{"formula": "wurtzite AlN with O on 6.25% of the anion sites and compensating vacancies on 2.08% of the cation sites", "case": "(0001) film at 0% biaxial strain, Al47N45O3 cell, uniform polarization reversal through the layered hexagonal structure", "xc": "r2SCAN+rVV10", "remark": "not checked against measurements", "switching barrier Eb [meV per formula unit]": 404.2, "total energy change on polarization reversal with the dopant configuration frozen [meV per formula unit]": 0.0}
{"formula": "polar orthorhombic (Pca21) HfO2 with Mg on 3.12% of the cation sites and Ta on 6.25% of the cation sites", "case": "σ = 0, Hf29Ta2MgO64 SQS (one configuration), homogeneous P reversal through P4_2/nmc", "xc": "r2SCAN+rVV10", "remark": "not checked against measurements", "switching barrier Eb [meV per formula unit]": 79.3, "total energy change on polarization reversal with the dopant configuration frozen [meV per formula unit]": -1.5, "Ps = ΔP/2 along the c axis [μC cm⁻²]": 54.0}
{"formula": "polar orthorhombic (Pca21) HfO2 with Mg on 3.12% of the cation sites and Mo on 3.12% of the cation sites", "case": "zero stress, single Hf30MgMoO64 SQS, lowest-energy unconstrained switching path found, 32 f.u. reversed", "xc": "LDA", "remark": "not checked against measurements", "switching barrier Eb [meV per formula unit]": 53.0}
{"formula": "polar orthorhombic (Pca21) Hf0.5Zr0.5O2 with uncompensated vacancies on 1.56% of the O sites", "case": "(111) film at -2% biaxial strain, one quasi-random Hf16Zr16O63 cell, uniform polarization reversal with oxygen crossing the cation planes, through Pbcm", "xc": "LDA", "remark": "not checked against measurements", "switching barrier Eb [meV per formula unit]": 116.5, "total energy change on polarization reversal with the dopant configuration frozen [meV per formula unit]": 2.8, "Ps = ΔP/2 along the c axis [μC cm⁻²]": 63.7}